According to r2SCAN, a vanadium-on-titanium substitution in TiWPt$_2$Si$_4$ (titanium tungsten platinum silicide) [P4/mmm, tetragonal] (substituted fraction x = 1/4) has a substitutional energy of 0.78 eV.